{"compound": "Ta-W compound TaW3", "space_group": "Immm, #71", "system": "ε_biax = -1% in the (001) plane", "method": "EAM (force field)", "mean atomic volume [A^3/atom]": 16}
{"compound": "hafnium tantalum nitride (HfTa3N4)", "space_group": "Pmmm, #47", "method": "PBEsol", "electronic density of states near the Fermi level (within about 0.2 eV) [states/eV per atom]": 0.388}
{"compound": "Ba-Ca-Mg-La compound BaCaMg6La4", "space_group": "I4/mmm, #139", "method": "HSE06", "ΔH_f [eV/atom]": -0.1}
{"compound": "sodium copper aluminum oxide (NaCuAl2O4)", "space_group": "R-3m, #166", "system": "m/n superlattice, m = 1, n = 1", "method": "PBEsol", "ΔH_f [eV/atom]": -2.2}
{"compound": "TiNi2", "space_group": "Fd-3m", "system": "+0.8% uniaxial strain along [001]", "method": "PBEsol", "electronic density of states near the Fermi level (within about 0.2 eV) [states/eV per atom]": 1.328, "strain energy [meV atom⁻¹]": 0.519, "uniaxial tensile stress (negative in compression) [GPa]": 1.702}
{"compound": "Mn-Fe compound Mn3Fe", "space_group": "Pm-3m, #221", "method": "MEAM (force field)", "ΔH_mix from the Fm-3m end members Fe and Mn [meV atom⁻¹]": -15.19}
{"compound": "hafnium nickel copper silicide (HfNiCuSi2)", "space_group": "I-4m2, #119", "method": "HISS", "wavenumber of the lowest-lying optical phonon at the Brillouin zone centre (negative if imaginary) [1/cm]": 139.7}
{"compound": "Pb2ClF5", "space_group": "I4mm, #107", "method": "vdW-DF3-opt2", "remark": "doubtful: it includes the strain energy of another functional's geometry", "ΔH_f [eV/atom]": -2.0}